Relaxed structures from a DFT study of Si on Ga's site next to a vacancy of Ga in GaN (P63mc)

They can include metastable forms, forms that only their symmetry keeps from distorting, and reference structures, such as a clean host or a free molecule. Many lattices were held, and may come from another functional. Learned potentials proposed many of the starting structures, and made any amorphous part.

A supercell with the defect (34 Ga, 36 N and 1 Si atoms, charge -2), relaxed in r2SCAN:
71
Lattice="-7.9599 2.7574 5.1846 7.9599 -2.7574 5.1846 4.7759 8.2721 5.1846" pbc="T T T"
N -0.021 1.836 1.956
Ga 1.624 0.955 2.529
Ga -1.607 0.928 2.614
N 6.344 -1.835 4.55
N 1.565 0.912 4.525
N -3.049 3.61 4.482
N -1.626 0.891 4.565
N 4.793 0.91 4.56
N 0.037 3.682 4.554
N 3.203 3.714 4.554
Ga 3.175 1.843 5.143
Ga 4.765 -0.914 5.186
Ga -0.018 1.835 5.179
Ga 6.385 1.81 5.184
Ga -3.22 1.914 5.182
Ga -1.627 4.572 5.175
Ga 1.609 4.597 5.192
Ga 4.794 4.568 5.199
Ga 3.21 7.37 5.19
N 6.352 7.344 6.965
N 4.752 -0.937 7.138
N -3.184 1.834 7.137
N 0.008 1.831 7.142
N 3.169 1.834 7.121
N 6.378 1.845 7.125
N -1.581 4.591 7.142
N 1.588 4.604 7.133
N 4.794 4.584 7.133
N 7.961 4.604 7.145
N 0.004 7.366 7.148
N 3.187 7.351 7.141
N -4.774 4.599 7.285
Ga -3.218 3.705 7.747
Ga -4.775 6.398 7.739
Ga 7.957 6.451 7.744
Ga -1.588 0.928 7.781
Ga 1.612 0.91 7.838
Ga 4.764 0.933 7.818
Ga 7.958 0.92 7.789
Ga 0.007 3.673 7.774
Ga 3.182 3.662 7.833
Ga 6.37 3.665 7.793
Ga 9.56 3.673 7.777
Ga -1.595 6.424 7.765
Ga 1.594 6.426 7.795
Ga 4.775 6.417 7.766
Ga -0.022 9.208 7.784
N 1.41 0.66 9.717
N 0.018 3.645 9.729
N 6.39 3.68 9.742
N 9.579 3.693 9.735
N 3.18 3.848 9.682
N -1.581 6.417 9.722
N 7.945 6.445 9.697
N 1.552 6.484 9.745
N 4.805 6.451 9.71
N -3.07 9.205 9.792
N -0.163 9.269 9.782
Si -1.626 10.131 10.349
Ga 0.042 1.799 10.37
Ga 1.622 4.572 10.365
Ga 4.747 4.564 10.357
Ga 7.965 4.607 10.367
Ga 3.191 7.333 10.366
Ga -0.03 7.373 10.38
Ga 6.363 7.371 10.36
N 1.585 4.607 12.329
N 4.787 4.612 12.333
N 3.204 7.344 12.34
N 6.371 7.351 12.299
Ga 4.805 6.437 12.97

A supercell with the defect (34 Ga, 36 N and 1 Si atoms, charge -2), relaxed in HSE06:
71
Lattice="-7.9599 2.7574 5.1846 7.9599 -2.7574 5.1846 4.7759 8.2721 5.1846" pbc="T T T"
N -0.021 1.836 1.956
Ga 1.622 0.956 2.532
Ga -1.607 0.928 2.613
N 6.341 -1.836 4.549
N 1.565 0.911 4.53
N -3.028 3.598 4.475
N -1.622 0.889 4.564
N 4.796 0.909 4.566
N 0.042 3.681 4.553
N 3.205 3.716 4.561
Ga 3.177 1.843 5.143
Ga 4.765 -0.915 5.185
Ga -0.016 1.835 5.179
Ga 6.387 1.81 5.184
Ga -3.216 1.914 5.182
Ga -1.623 4.572 5.173
Ga 1.61 4.598 5.192
Ga 4.796 4.567 5.2
Ga 3.207 7.371 5.19
N 6.351 7.344 6.966
N 4.752 -0.94 7.137
N -3.184 1.834 7.137
N 0.006 1.832 7.142
N 3.169 1.833 7.125
N 6.38 1.846 7.124
N -1.581 4.592 7.143
N 1.585 4.605 7.133
N 4.796 4.585 7.133
N 7.962 4.604 7.144
N 0.003 7.366 7.148
N 3.186 7.35 7.141
N -4.774 4.599 7.315
Ga -4.774 6.4 7.743
Ga 7.958 6.449 7.742
Ga -1.589 0.927 7.78
Ga 1.609 0.907 7.834
Ga 4.767 0.931 7.817
Ga 7.959 0.921 7.788
Ga -3.217 3.704 7.751
Ga 0.006 3.672 7.773
Ga 3.182 3.663 7.831
Ga 6.371 3.665 7.791
Ga 9.56 3.672 7.775
Ga -1.595 6.423 7.764
Ga 1.592 6.426 7.794
Ga 4.773 6.416 7.764
Ga -0.023 9.207 7.78
N 1.397 0.655 9.712
N 0.018 3.645 9.73
N 6.39 3.681 9.741
N 9.579 3.693 9.735
N 3.181 3.872 9.673
N -1.581 6.418 9.723
N 7.945 6.445 9.696
N 1.55 6.488 9.745
N 4.806 6.455 9.708
N -3.074 9.202 9.792
N -0.163 9.268 9.782
Si -1.63 10.128 10.347
Ga 0.039 1.797 10.369
Ga 1.623 4.574 10.363
Ga 4.747 4.567 10.355
Ga 7.964 4.606 10.365
Ga 3.19 7.333 10.363
Ga -0.031 7.373 10.38
Ga 6.363 7.371 10.358
N 1.586 4.607 12.329
N 4.787 4.612 12.334
N 3.204 7.344 12.339
N 6.37 7.348 12.298
Ga 4.805 6.437 12.968

A supercell with the defect (34 Ga, 36 N and 1 Si atoms, charge -2), relaxed in PBEsol:
71
Lattice="-7.9599 2.7574 5.1846 7.9599 -2.7574 5.1846 4.7759 8.2721 5.1846" pbc="T T T"
N -0.021 1.837 1.956
Ga 1.624 0.957 2.532
Ga -1.607 0.928 2.614
N 6.342 -1.834 4.549
N 1.565 0.913 4.527
N -3.045 3.607 4.481
N -1.623 0.889 4.564
N 4.794 0.91 4.562
N 0.04 3.682 4.553
N 3.204 3.714 4.556
Ga 3.176 1.843 5.145
Ga 4.764 -0.915 5.185
Ga -0.018 1.835 5.179
Ga 6.386 1.811 5.184
Ga -3.217 1.913 5.182
Ga -1.625 4.571 5.174
Ga 1.61 4.597 5.192
Ga 4.794 4.567 5.2
Ga 3.207 7.371 5.19
N 6.351 7.345 6.972
N 4.752 -0.938 7.137
N -3.184 1.834 7.136
N 0.006 1.832 7.141
N 3.17 1.834 7.123
N 6.379 1.846 7.125
N -1.582 4.591 7.141
N 1.587 4.604 7.133
N 4.795 4.584 7.133
N 7.962 4.603 7.144
N 0.004 7.365 7.147
N 3.187 7.351 7.141
N -4.774 4.599 7.285
Ga -3.219 3.705 7.748
Ga -4.775 6.397 7.741
Ga 7.958 6.45 7.745
Ga -1.588 0.927 7.781
Ga 1.61 0.911 7.834
Ga 4.767 0.931 7.818
Ga 7.958 0.921 7.789
Ga 0.006 3.673 7.775
Ga 3.183 3.664 7.833
Ga 6.371 3.666 7.792
Ga 9.56 3.672 7.776
Ga -1.595 6.424 7.765
Ga 1.594 6.426 7.795
Ga 4.774 6.416 7.767
Ga -0.021 9.207 7.782
N 1.407 0.67 9.713
N 0.018 3.647 9.73
N 6.389 3.679 9.742
N 9.578 3.693 9.734
N 3.181 3.852 9.681
N -1.58 6.418 9.722
N 7.945 6.445 9.697
N 1.552 6.484 9.745
N 4.806 6.451 9.71
N -3.076 9.201 9.79
N -0.157 9.267 9.779
Si -1.627 10.133 10.348
Ga 0.038 1.801 10.37
Ga 1.623 4.573 10.365
Ga 4.747 4.565 10.357
Ga 7.964 4.606 10.367
Ga 3.191 7.332 10.365
Ga -0.03 7.373 10.38
Ga 6.363 7.372 10.359
N 1.585 4.606 12.328
N 4.786 4.611 12.333
N 3.204 7.344 12.339
N 6.371 7.351 12.299
Ga 4.805 6.437 12.97

A supercell with the defect (34 Ga, 36 N and 1 Si atoms, charge -2), relaxed in RPBE:
71
Lattice="-7.9599 2.7574 5.1846 7.9599 -2.7574 5.1846 4.7759 8.2721 5.1846" pbc="T T T"
N -0.02 1.837 1.957
Ga 1.632 0.958 2.519
Ga -1.606 0.93 2.614
N 1.567 0.913 4.517
N -3.103 3.642 4.504
N 3.202 3.712 4.547
N 6.35 -1.831 4.55
N -1.631 0.897 4.567
N 4.79 0.913 4.554
N 0.03 3.683 4.556
Ga 3.174 1.844 5.147
Ga 4.766 -0.911 5.185
Ga -0.017 1.834 5.179
Ga 6.385 1.808 5.183
Ga -3.227 1.926 5.181
Ga -1.639 4.571 5.173
Ga 1.608 4.596 5.192
Ga 4.793 4.567 5.199
Ga 3.212 7.373 5.19
N 6.352 7.344 6.966
N 4.753 -0.932 7.14
N -3.183 1.835 7.137
N 0.013 1.829 7.143
N 3.169 1.835 7.119
N 6.374 1.843 7.126
N -1.581 4.591 7.141
N 1.591 4.601 7.135
N 4.79 4.583 7.135
N 7.962 4.603 7.146
N 3.188 7.353 7.142
N -4.774 4.599 7.218
N 0.006 7.367 7.15
Ga -3.226 3.71 7.739
Ga -4.775 6.389 7.73
Ga 7.958 6.451 7.744
Ga -1.587 0.93 7.78
Ga 1.618 0.913 7.846
Ga 4.761 0.935 7.829
Ga 7.957 0.921 7.789
Ga 0.006 3.672 7.774
Ga 3.183 3.657 7.845
Ga 6.371 3.665 7.793
Ga 9.562 3.672 7.777
Ga -1.594 6.424 7.764
Ga 1.596 6.425 7.795
Ga 4.776 6.417 7.766
Ga -0.021 9.208 7.785
N 1.448 0.68 9.735
N 0.019 3.646 9.73
N 6.39 3.68 9.743
N 9.582 3.693 9.737
N 3.179 3.785 9.705
N -1.58 6.417 9.723
N 4.802 6.446 9.71
N 7.946 6.445 9.698
N 1.555 6.478 9.746
N -3.066 9.209 9.793
N -0.16 9.268 9.784
Ga 0.052 1.8 10.371
Ga 1.629 4.564 10.364
Ga 4.74 4.555 10.357
Ga 7.965 4.606 10.368
Ga 3.19 7.335 10.367
Ga -0.028 7.372 10.38
Ga 6.362 7.372 10.359
Si -1.622 10.135 10.35
N 1.584 4.606 12.328
N 4.786 4.613 12.334
N 3.205 7.345 12.341
N 6.372 7.355 12.299
Ga 4.806 6.438 12.972
